First-principles data

We ran r²SCAN with HSE06 band edges on Sn_Bi in monoclinic Bi2CaO4 (C2/c) (at (0.08, 0.26, 0.99), Wyckoff 8f) and found that its acceptor ionization energy (−/0) is 1.81 eV and its trap depth Ec − Et (−/0) is 1.86 eV.
When orthorhombic Hf3CN2 (011) (Immm) (a half layer of Hf termination above N, Hf and C) is calculated with r²SCAN, the directionally averaged tensile surface stress is 0.6 N/m.
We ran r²SCAN on triclinic V7O13 (001) (P-1) (O termination above V2O, O and O) and found that its surface energy per unit area is 1.26 J m-2.
We ran r²SCAN with HSE06 band edges on La_Sr in Ruddlesden-Popper TiSr2O4 (remark: Its formation energy is below zero at every Fermi level, so either the crystal takes up this defect in bulk, or a competing phase that would limit it isn't listed) and found that its trap level Et − Ev (0/+) is 3.52 eV and its donor ionization energy (0/+) is 0.00 eV.
We ran HSE on the H_i–H_i center in alpha-CaF2 (remark: shallow levels aren't counted) and found that its highest charge state in which the defect is stable is 2 e and its min. stable charge state is -2 e.
We ran r²SCAN on cubic Cu2LiSi (100) (Fm-3m) (2 Cu termination above LiSi) and found that its vacuum work function is 4.28 eV.
When the Ga_Sn–Zn_Sn center in rutile SnO2 is calculated with HSE (remark: the host may rearrange around Ga_Sn–Zn_Sn(0)), the E_bind (positive if bound) for (Ga_Sn–Zn_Sn)^0 from Ga_Sn^0 + Zn_Sn^0 is 1.39 eV.
When cubic V3TiN4 (210) (Pm-3m) (V2N2 termination above TiVN2 and, on the other side, TiVN2 termination above V2N2) is calculated with r²SCAN, the average surface energy is 2.11 J m-2 and the mean tensile surface stress averaged over in-plane directions is 2.4 N/m.
We ran r²SCAN on the (110) surface of ScAlN2 (Pmc21) (ending in ScAlN2 over ScAlN2) and found that its surface energy per unit area is 1.72 J m-2.
We ran r²SCAN with HSE06 band edges on Ti on Al's site in Ba3AlF9 (Pnma) and found that its Franck–Condon shift for hole capture at charge 0 is 1.78 eV, its avg. phonon energy (h⁺ capture at q = 0) is 56 meV, its Huang–Rhys factor S (lower bound, hole capture, q = 0) is 31.7 and its photoluminescence linewidth at room temperature for recombination of a valence-band hole with the defect in charge state 0 is 0.84 eV.
We ran r²SCAN on tetragonal Ti8ON4 (101) (P-4m2) (a half layer of Ti termination above Ti2N) and found that its vacuum work function is 3.05 eV.
We ran r²SCAN with HSE06 band edges on O vacancy in LaV2O6(IO3) (Pbcm) (site 4d at 0.48 1.0 0.25, in equilibrium with the phases into which the crystal would decompose) and found that its E_f(q = +2, EF = E_VBM) is -1.94 eV, its E_f(q = +1, EF = E_VBM) is -0.23 eV, its E_f(q = 0, EF = E_VBM) is 1.75 eV and its E_f(q = -1, EF = E_VBM) is 4.98 eV.
When vanadium at the holmium position in monoclinic Ho2Si4CN6 (P2_1/c) (4e site (0.16, 0.09, 0.42)) is calculated with r²SCAN with HSE06 band edges, the number of unpaired electrons outside 4f shells in charge state +2 is 0.00, the number of unpaired electrons outside 4f shells in charge state +1 is 1, the number of unpaired electrons outside 4f shells in charge state 0 is 2 and the number of unpaired electrons outside 4f shells in charge state -1 is 3.
When hexagonal Pd3B (10-11) (P6_322) (Pd termination above Pd and B) is calculated with r²SCAN, the vacuum work function is 4.81 eV.
We ran r²SCAN on Cu2HgSiSe4 (Pmn21) and found that its theoretical spin-orbit-corrected direct band-gap energy is 0.28 eV.
We ran r²SCAN on tetragonal Pd2LaSbP (101) (P4/nmm) (La termination above PdP) and found that its surface energy per unit area is 0.95 J m-2.
When the (001) surface of Ti2Cu3 (P4/nmm) (ending in Cu over Ti, Cu, Cu and Ti) is calculated with r²SCAN, the directionally averaged tensile surface stress is 3.3 N/m.
When the complex formed by sulfur at the carbon position and vanadium at the silicon position in 4H-SiC is calculated with HSE, the E_bind (positive if bound) for (S_C–V_Si)^3+ from S_C^2+ + V_Si^+ is 0.02 eV, the E_bind (positive if bound) for (S_C–V_Si)^2+ from S_C^2+ + V_Si^0 is 0.89 eV, the E_bind (positive if bound) for (S_C–V_Si)^+ from S_C^2+ + V_Si^- is 1.90 eV and the E_bind (positive if bound) for (S_C–V_Si)^0 from S_C^+ + V_Si^- is 1.68 eV.
We ran r²SCAN on hexagonal AlPtMn (10-10) (P6_3/mmc) (2 Mn termination above PtAl) and found that its vacuum work function is 3.83 eV.
We ran r²SCAN+rVV10 with HSE06 band edges on Cu_In in tetragonal AlInCu2Te4 (I-4) (growth conditions most conducive to defect formation) and found that its E_f(q = 0, EF = E_VBM) is 0.99 eV, its E_f(q = -1, EF = E_VBM) is 1.14 eV and its E_f(q = -2, EF = E_VBM) is 1.64 eV.
We ran r²SCAN with HSE06 band edges on N_O in tetragonal Ca2SiB2O7 (P-42_1m) (at (0.08, 0.18, 0.81), Wyckoff 8f) and found that its unpaired electron number in the q = +2 state is 1, its unpaired electron number in the q = 0 state is 1 and its unpaired electron number in the q = -1 state is 0.00.
We ran r²SCAN on hexagonal AlFeSm3S7 (10-10) (P6_3) (a half layer of Fe termination above 2 S, from the bulk band edges) (remark: 4f levels left out) and found that its electron affinity (EA) is 4.34 eV.
We ran r²SCAN+rVV10 on orthorhombic UP2S7 (113) (Fddd) (a half layer of S termination above S, a half layer of S and PS) and found that its empty surface state depth below EC is 0.47 eV and its directionally averaged tensile surface stress is 0.2 N/m.
We ran r²SCAN with HSE06 band edges on Y_Sr in scheelite-type CrSrO4 (remark: further charges may be stable) and found that its photoluminescence linewidth at room temperature for recombination of a valence-band hole with the defect in charge state 0 is 0.64 eV.